Simulation summary

* CdBeSeTe (P3m1): r2SCAN meta-GGA lowest Γ-point phonon frequency excluding acoustic modes (imaginary reported as negative) 23.00 cm-1
* FePt2Ni (No. 12): GGA-PBEsol unit cell dimension a 5.376 Å, b lattice parameter 7.275 Å, c-axis length 2.694 Å, ρ_calc 15.90 g cm⁻³, ⟨dNN⟩ 2.632 Å, mean nearest-neighbour (NN) distance of nickel for a coordination number of 12 2.652 Å; vs experimental value: FePt2Ni (ferronickelplatinum, P4/mmm): density 15.39 g/cm³
* In2GaP3 (R3): HSE06 hybrid DFT average electron effective mass 0.11 m_e
* TiMoNi (No. 69): EAM (force field) lowest Γ-point phonon frequency excluding acoustic modes (imaginary reported as negative) 131.9 cm-1
* MgCdSeTe (R3m): r2SCAN meta-GGA unit cell dimension a 4.429 Å, c-axis length 21.75 Å, ρ_calc 4.627 g cm⁻³, ⟨dNN⟩ 2.685 Å, mean nearest-neighbour (NN) distance of magnesium for a coordination number of 4 2.685 Å
* Ba3MoO6 (No. 12): HISS+SOC bulk modulus B 105 GPa
* Ba3Mg2Cu2As4 (No. 164): HSE06 hybrid DFT calculated minimum vertical band gap 1.253 eV, harmonic average of the effective mass of holes over crystal directions 0.190 m_e
* LaNiAl3 (I-4m2), on the lattice of LaNiGa3: r2SCAN meta-GGA (remark: without LO-TO splitting) highest phonon wavenumber at q = 0 (without LO–TO splitting) 427 cm-1
* SnGe3Si6 (No. 160): GGA-PBEsol lowest Γ-point phonon frequency excluding acoustic modes (imaginary reported as negative) 46.61 cm-1
* TiAgZn (P-6m2): r2SCAN-L volume 16.1 A^3/atom
* MnFeAgAl3 (No. 139): HSE06 hybrid DFT (remark: doubtful) volume 14.7 A^3/atom
* HfZrZn2Cu2Al2 (No. 115): r2SCAN meta-GGA volume 15.4 A^3/atom
* MgSiSe3 (R-3): GGA-PBEsol highest Γ-point phonon frequency of the simulation cell 392.3 cm-1
* InF (No. 139): r2SCAN+rVV10 calculated bandgap energy 1.08 eV
* CuPt-ordered InAlP2, -3% biaxial strain in the (0001) plane, other dimensions held: r2SCAN meta-GGA strain energy Es 26.55 meV atom⁻¹, ⟨σ∥⟩ (tension positive) -6.539 GPa
* Ga3AlInBi3Sb2 (P1): r2SCAN meta-GGA enthalpy of formation -0.10 eV per atom